Computed values

According to r2SCAN-D4//ωB97X-D3(BJ), the gas-phase dissociative electron attachment e⁻ + RuMeCl3 → RuMeCl2⁻ + Cl (remark: not checked against measurements; a ground state's spin is unsure) has a thermochemical threshold energy at 0 K of 0.45 eV.

According to B2GP-PLYP-D3(BJ)//ωB97X-D3(BJ), I⁻ formation from gaseous OsI₄ by electron-induced ion-pair dissociation, leaving OsI₃⁺ (remark: not checked against measurements) has a thermochemical threshold energy at 0 K of 7.38 eV.